* Sr2ScNbO6 [P4/mmm]: SevenNet-0 (machine-learned potential) (remark: without LO-TO splitting) highest-frequency Γ mode without LO–TO splitting 757 cm⁻¹
* GaBAs2 [R3m], +2% biaxial strain in the (10-10) plane: CHGNet 0.3.0 (machine-learned potential) (remark: without LO-TO splitting) highest-frequency Γ mode without LO–TO splitting 482 cm⁻¹